DFT results

crystal, space group, method, remark, net moment [μB per atom]
monoclinic BaF₂ (barium difluoride), "P2₁/m, No. 11", HSE06, -, 0.00
rhombohedral strontium calcium manganese nitride (SrCa₂Mn₆N₆), "R-3, No. 148", r²SCAN+rVV10, -, 0.00
monoclinic potassium sodium iron chloride (K₃NaFeCl₆), "C2/m, No. 12", r²SCAN+U+rVV10, the magnetic order is undecided, 0.36
hexagonal lithium niobium selenide (LiNbSe₂), "P6₃/mmc, No. 194", HSE06+D3, -, 0.00